Calculated properties

Task: estimate the DFT-r2SCAN result for hexagonal NiHf₆Sb₂ in P6̄2m, No. 189.
Answer: majority-minus-minority spin polarisation of the current 0.0 %, minimum plasma frequency over all directions 1.39 eV, largest plasma energy ħω_p along any direction 5.42 eV, ρλ 18.1 10⁻¹⁶ Ω m², ρλ along the best axis 7.0 10⁻¹⁶ Ω m² and ρλ figure of merit along the least favorable axis 89.8 10⁻¹⁶ Ω m²